Within r2SCAN+rVV10, LaGaI [P-3m1] is found to have a volume of 32.2 Å3/atom.
Within RPBE against the same mixture, Hf7Sn3O20 [Pc] (compare: mixture) is found to have an E_RPBE(compound) − E_RPBE(competing-phase mixture) of 13 meV/atom.
Cr2NH [P63/mmc] was studied in DFT-r2SCAN, where its largest local moment equals 0.95 μB, its volume magnetization μ0M equals 0.00 T, its Fermi-level spin polarization magnitude equals 0.0 % and its E(lowest non-FM order) − E(FM) equals -23 meV per magnetic atom.
Within r2SCAN+rVV10, Tl2PoSe4 [I-42d] is found to have a ΔEf of -0.23 eV per atom.